{"formula": "excess Co atom in non-crystalline TiO₂", "case": "charge +2, mean over cells", "xc": "r2SCAN+rVV10 on r2SCAN geometries", "remark": "not checked against measurements; a learned potential made the glass; a saddle is unconfirmed", "barrier to migrate 10 Å from its lowest site [eV]": 2.08}
{"formula": "Si(100)-(2×1) passivated with one H per dimer atom (two per dimer)", "case": "etch step (*Si)2(*SiH)Si(OH) + H2O(g) + H2O(g) → (*Si)(*SiH)Si(OH)2 + *SiH + H2O(g) (H2O breaking the Si-Si back bond, with a second H2O as the proton's relay), 1.18 nm² cell", "xc": "r2SCAN+rVV10", "Si-O distance at the transition state (a bond that the reaction forms) [Å]": 1.71, "O-H distance at the transition state (a bond that the reaction forms) [Å]": 1.03, "Si-H distance at the transition state (a bond that the reaction forms) [Å]": 1.87, "O-H distance at the transition state (a bond that the reaction breaks, shorter of two) [Å]": 1.16, "O-H distance at the transition state (a bond that the reaction breaks, longer of two) [Å]": 1.45, "Si-Si distance at the transition state (a bond that the reaction breaks) [Å]": 3.41}
{"formula": "the reaction SiH2I2* → SiH2I* + I* on Ru/Si-terminated CsCl-type RuSi(110)", "xc": "RPBE//rev-vdW-DF2", "remark": "it probably has a faster way to split; only an estimate, as no saddle converged", "activation barrier from the adsorbed reactant [eV]": 0.22, "energy of the transition state relative to the gas-phase reactant [eV]": -0.58}
{"formula": "ZnO", "case": "fluorine-nitrogen pair (F_O–N_O), charge 0, Cs symmetry, local vibrational mode: the 2nd highest of 4", "xc": "r²SCAN", "remark": "its lab check passed, but had no case like this", "isotope shift of the harmonic wavenumber (¹⁵N in place of ¹⁴N at the defect's N) [cm-1]": -18.4}
{"formula": "rutile TiO₂", "case": "(111) film clamped to the lattice of SnO2, space group Cc, the ideal rutile cell's axes a ≤ b", "xc": "r2SCAN+rVV10", "remark": "not checked against measurements; the cell is polar, so this may be a frozen ferroelectric's response; undoped rutile TiO2 comes out much too soft", "ionic polarization from formal charges [μC/cm²]": 27.5}
{"formula": "gaseous ZrHCl2", "case": "name: dichlorohydridozirconium", "xc": "ωB97X-D3(BJ)", "zero-point energy [eV]": 0.195}
{"formula": "H_O point defect in a-HfO₂ sandwiched by Ru(0001) contacts", "case": "1.0 Å from the electrode's outer plane at interface 1, at a site bonded to 3 Hf + 1 Ru, 10.5×10¹³ per cm²", "xc": "HSE", "remark": "one site in one model; the defect moves or rebonds away from this site; run without spin; only its sign was checked against measurements", "shift of the electron barrier (positive if the effective work function rises) [eV]": -0.21}
{"formula": "clean Ru(0001)", "case": "band of the antisymmetric Ru-O stretch of O bonded to C and three Ru (mixed with the skeletal bend at Ru bonded to O and 9 Ru; 2 modes per cell) at the reacting site before the step OMe* + H* → MeOH (earlier: MeOH dissociates at a bond to H), 1.0 nm² cell", "xc": "GGA-PBEsol", "remark": "not checked against measurements", "infrared intensity (per cell, field normal to the surface) [km/mol]": 0.3}
{"formula": "electron-induced dipolar dissociation of gaseous CrO₂H₂ into H⁻ and rearranged CrO₂H⁺", "xc": "r2SCAN-D4//ωB97X-D3(BJ)", "remark": "not checked against measurements; the double hybrid and the other functionals disagree", "thermochemical threshold energy at 0 K [eV]": 9.39}
{"formula": "Ge (Fd-3m) with Sn on 0.463% of the Ge sites (2.0×10²⁰ cm⁻³)", "case": "periodic array of neutral dopants, at the undoped r2SCAN lattice", "xc": "r²SCAN", "mean linear lattice strain if the cell were freed [%]": 0.073, "linear lattice strain per dopant density [Å³]": 3.62}
{"formula": "isolated system of one neutral cobalt atom and one neutral tin atom", "case": "lowest electronic state found, relative to the separate atoms", "xc": "scalar-relativistic MP2", "remark": "not checked against measurements; less sure, as one determinant describes the pair poorly; far from CCSD(T), as second order isn't enough", "interaction energy (1.8 Å apart) [eV]": 1.163}
{"formula": "monoclinic (P21/c) Hf0.5Zr0.5O2 with Al on 3.12% of the cation sites and Ta on 3.12% of the cation sites", "case": "stress-free, one quasi-random Hf15Zr15AlTaO64 cell", "xc": "HSE06 on r2SCAN+rVV10 geometries", "remark": "not checked against measurements", "highest filled level relative to the polar Pca21 phase's (aligned at the anions) [eV]": 0.00, "lowest empty level relative to the polar Pca21 phase's (aligned at the anions) [eV]": -0.08}